Simulation summary

With r2SCAN, we obtain for Ta at the Σ17 (410) symmetric tilt grain boundary ([001] tilt axis) in fcc Cu (optimal segregation site, A = 0.79 nm² per solute atom) a shortest Ta-Cu distance from the solute of 2.66 Å, a Bader charge of the Ta solute of 1.27 e and a Voronoi volume of the Ta solute of 15.0 Å³.